Simulation summary

Calculations on low-density a-InGaZnO₄ (5.53 g/cm³) with interstitial O (site hosting a peroxo group at defect charge 0, one O having Zn and In neighbors at 1.96 and 2.13 Å respectively, its partner three In at 2.18, 2.24 and 2.33 Å) with HSE06 (relaxed in HSE06) (remark: a learned potential made the glass; not checked against measurements, and a related check on crystals missed; the RPA puts such levels lower in energy; one site in one model; includes a lasting rearrangement of the glass) yield a (0/2-) level's depth below the conduction band minimum of 0.95 eV.
Calculations on an interstitial O2 molecule in amorphous Ga-Zn oxide (Ga:Zn = 5:1) (mean over sites beside voids) with DD-PBE0 (remark: a learned potential made the glass; not checked against measurements, and a related check on crystals missed) yield a (0/2-) level's depth below the conduction band minimum of 1.54 eV, a (0/-) level's depth below the conduction band minimum of 1.66 eV and a (-/2-) level's depth below the conduction band minimum of 1.42 eV.
With HSE06, we obtain for interstitial C in 2H-MoS2 in P63/mmc (remark: a lower state may be missing; this method missed its lab check) a (0/-) level's depth below the conduction band minimum of 0.61 eV.
With HISS, we obtain for O interstitial in 3:1:1 (In:Ga:Zn) amorphous In-Ga-Zn oxide (site hosting a peroxo group at defect charge 0, one O having Zn and In neighbors at 1.99 and 2.18 Å respectively, its partner three In at 2.15, 2.24 and 2.64 Å) (remark: a learned potential made the glass; not checked against measurements, and a related check on crystals missed; a single hole may be bound too weakly; one site in one model) a (0/-) level's depth below the conduction band minimum of 0.28 eV and a (0/-) level relative to the valence band maximum of 2.79 eV.
Calculations on H interstitial in 1:1:2 (In:Ga:Zn) amorphous In-Ga-Zn oxide (S1 (162-atom structural model)) with HISS (remark: a learned potential made the glass; not checked against measurements) yield an energy below the CB edge at which the formation energies of the most stable +1 site and the most stable -1 site cross (hydride only for charge -1) of -0.61 eV and a depth of the thermodynamic transition level ε(+1/-1) below the CBM, using the most stable site for each charge of -0.42 eV.
Calculations on V_O in amorphous In-Hf-O (In:Hf = 5:1 at. ratio) (mean value over the sites) with HSE06 (remark: a learned potential made the glass; not checked against measurements; the RPA puts such levels lower in energy; leaves out sites that trap nothing, so probably too deep for the whole film; some of its traps are shallow in r2SCAN, and may ionise in a larger cell) yield a (2+/0) level's depth below the conduction band minimum of -0.43 eV, a (+2/0) charge transition level below the conduction band minimum, after any downhill hop in each charge state of -0.58 eV and a (+2/0) level depth below E_C, both charge states fixed at one site of -0.04 eV.
Calculations on O interstitial in amorphous In-Ga-O (In:Ga = 3:1) (at a site where it rests at charge 0 as a peroxide ion, with O bonded to In at 2.16 Å, In at 2.25 Å, In at 2.45 Å, and O bonded to Ga at 2.01 Å, In at 2.10 Å) with HSE06 (remark: a learned potential made the glass; not checked against measurements, and a related check on crystals missed; a single hole may be bound too weakly; one site in one model; a lower form of another sort isn't counted) yield a (-/2-) level's depth below the conduction band minimum of 1.40 eV and a (-/2-) level relative to the valence band maximum of 0.83 eV.
With HISS, we obtain for an O vacancy holding one H in amorphous Sn-Zn oxide (Sn:Zn = 2:1) (mean over sites) (remark: a learned potential made the glass; not checked against measurements; some of its traps are shallow in r2SCAN, and may ionise in a larger cell; at some sites another trap is over 1 eV lower) a (+/-) level's depth below the conduction band minimum of -0.46 eV and a (+1/-1) charge transition level below the conduction band minimum, after any downhill hop in each charge state of -0.65 eV.
Calculations on interstitial O in amorphous In-Ga-Zn oxide (In:Ga:Zn = 2:3:1) (at a site where it rests at charge 0 as a peroxide ion, with O bonded to Ga at 2.09 Å, In at 2.26 Å, In at 2.42 Å, and O bonded to In at 2.18 Å, In at 2.28 Å) with HSE06 (remark: a learned potential made the glass; not checked against measurements, and a related check on crystals missed; a single hole may be bound too weakly; one site in one model; includes a lasting rearrangement of the glass; a lower form of another sort isn't counted) yield a (0/-) level's depth below the conduction band minimum of 0.74 eV, a (-/2-) level's depth below the conduction band minimum of 1.70 eV, a (0/-) level relative to the valence band maximum of 2.09 eV and a (-/2-) level relative to the valence band maximum of 1.13 eV.